Calculated properties

We ran r²SCAN on Te_Sb in PbFrSb [C2/m] (1-in-12 replacement) and found that its a is 14.51 Å, its cell parameter along the b axis is 4.729 Å, its unit-cell edge length c is 9.220 Å, its average distance from the dopant site to its 3 nearest neighbors is 3.143 Å and its relative variation of the volume per atom is 0.666 %.
We ran r²SCAN on Zn_Si (next to 3 Co, 4 Hf, 1 Nb and 1 Si) in CoNbHfSi2 [C2/m] (1-in-12 replacement) and found that its a is 9.586 Å, its cell parameter along the b axis is 3.845 Å, its unit-cell edge length c is 9.186 Å, its average distance from the dopant site to its 9 nearest neighbors is 2.587 Å and its relative variation of the volume per atom is 0.592 %.